We ran optB86b-vdW on the SMoSe/SeMoS bilayer of Janus MoSSe in the AbA BcB configuration (under 1 GPa of vertical compressive stress, atomic planes lettered upward, capitals mark anions) (remark: not checked against measurements) and found that its electrostatic potential difference (vacuum above minus vacuum below) is -49.8 mV, its interlayer shear phonon frequency with the layers treated as rigid is 21.8 1/cm, its rigid-layer LBM frequency is 37.6 1/cm, its EVB(K) − E_(VB−1)(K) is 60 meV and its interlayer electrostatic potential difference (top minus bottom, averaged over each layer's atoms) is -45.9 mV.

We ran optB86b-vdW on an AbC–AbbA-stacked parallel van der Waals heterobilayer of GaSe-type AlSe on HfSe2 (stacking listed bottom to top, anions in uppercase, layers strained to a common in-plane lattice constant) (remark: not checked against measurements) and found that its electrostatic potential difference (vacuum above minus vacuum below) is 102.2 mV, its interlayer shear phonon frequency with the layers treated as rigid is 15.9 1/cm and its rigid-layer LBM frequency is 29.2 1/cm.

We ran HSE06-D3(BJ) on r²SCAN+rVV10 geometries on a bilayer of BiTeBr (Te-Bi-Br from the bottom) in AbC CbA stacking (stacking listed bottom to top, anions in uppercase) (remark: not checked against measurements) and found that its electrostatic potential difference (vacuum above minus vacuum below) is -1712.1 mV.

When monolayer PtSSe on monolayer SnS2, S-Pt-Se from the bottom, in AbC CbA stacking (stacking listed bottom to top, anions in uppercase, layers strained to a common in-plane lattice constant) is calculated with HSE06-D3(BJ) on r²SCAN+rVV10 geometries (remark: not checked against measurements), the electrostatic potential difference (vacuum above minus vacuum below) is 730.7 mV.

When a bilayer of H-MoSTe (S-Mo-Te from the bottom) in AbA CbC stacking (stacking listed bottom to top, anions in uppercase) is calculated with optB86b-vdW (remark: not checked against measurements; rough, as the gap is nearly or fully closed), the electrostatic potential difference (vacuum above minus vacuum below) is 2539.9 mV, the interlayer shear phonon frequency with the layers treated as rigid is 12.8 1/cm and the rigid-layer LBM frequency is 27.5 1/cm.

We ran HSE06-D3(BJ) on r²SCAN+rVV10 geometries on a parallel bilayer of H-WTe2 on HfS2 in AbC CaC stacking (sites lettered from the bottom, anions in capitals, strained to a common lattice) (remark: not checked against measurements; rough, as the gap is nearly or fully closed) and found that its electrostatic potential difference (vacuum above minus vacuum below) is 104.4 mV.

When a bilayer of GaSe-type GaInSe2 (Se-Ga-In-Se from the bottom) in AbbA AccA stacking (stacking listed bottom to top, anions in uppercase) is calculated with rev-vdW-DF2 (remark: not checked against measurements), the electrostatic potential difference (vacuum above minus vacuum below) is -329.5 mV.

When a bilayer of α-In2Se3-type In2S3 (fourfold side down) on α-In2Se3-type In2S3 (fourfold side up) in AcBbA BcCaB stacking (at -2% biaxial strain, sites lettered from the bottom, anions in capitals) is calculated with HSE06-D3(BJ) on r²SCAN+rVV10 geometries (remark: not checked against measurements; a layer's own planes slip at some shifts, so it may keep its form only by symmetry), the electrostatic potential difference (vacuum above minus vacuum below) is 10.2 mV.

We ran HSE06-D3(BJ) on r²SCAN+rVV10 geometries on a bilayer of GaSe-type GaInS2 (S-In-Ga-S from the bottom) on ZrS2 in AbC AccA stacking (stacking listed bottom to top, anions in uppercase, layers strained to a common in-plane lattice constant) (remark: not checked against measurements) and found that its electrostatic potential difference (vacuum above minus vacuum below) is 422.8 mV.

We ran HSE06-D3(BJ) on r²SCAN+rVV10 geometries on a parallel bilayer of MgCl2 on ZrS2 in AbC BcA stacking (sites lettered from the bottom, anions in capitals, strained to a common lattice) (remark: not checked against measurements) and found that its electrostatic potential difference (vacuum above minus vacuum below) is 40.1 mV.

When an antiparallel bilayer of Bi2SeTe2 in AbCaB CbAcB stacking (sites lettered from the bottom, anions in capitals) is calculated with rev-vdW-DF2 (remark: not checked against measurements), the electrostatic potential difference (vacuum above minus vacuum below) is 50.8 mV, the interlayer shear phonon frequency with the layers treated as rigid is 11.2 1/cm, the rigid-layer LBM frequency is 18.5 1/cm and the interlayer electrostatic potential difference (top minus bottom, averaged over each layer's atoms) is 50.1 mV.

We ran optB86b-vdW on a vertically stacked bilayer of HfSSe over GaSe (HfSSe ordered S-Hf-Se from below) in AbbA CaB stacking (stacking listed bottom to top, anions in uppercase, layers strained to a common in-plane lattice constant) (remark: not checked against measurements) and found that its electrostatic potential difference (vacuum above minus vacuum below) is -6.6 mV, its interlayer shear phonon frequency with the layers treated as rigid is 10.8 1/cm and its rigid-layer LBM frequency is 26.0 1/cm.